First-principles data

[PET-OMat-S (machine-learned potential)] Ag2Co8Ni (C2/m): formation energy = 0.20 eV atom⁻¹
[PBEsol] Mn₂CaCs₂Te₄ (C2/m): formation energy = -0.83 eV atom⁻¹
[r²SCAN] Fe₂I₅Br (Cm) (remark: doubtful: it includes the strain energy of another functional's geometry): formation energy = -0.53 eV atom⁻¹
[MACE-MPA-0 (machine-learned potential)] TaSc₂N₃O (Immm): formation energy = -1.55 eV atom⁻¹